Calculated properties

We ran DD-PBE0 on HSE06 geometries on an arsenic–carbon defect pair (As_Si–C_i) in 4H-SiC (4H polytype, charge 0, spin 1/2, on the hexagonal site of Si, about Cs symmetry, nucleus: C with 4 Si at 1.85 to 1.91 Å, 2.64 Å from the atom with the most spin, mean of 2 alike) and found that its A_iso(¹³C) is 24.6 MHz, its dipolar ¹³C hyperfine coupling constant T (A∥ = a_iso + 2T) is 2.78 MHz and its atomic spin population (Voronoi partitioning) is 0.026 electrons.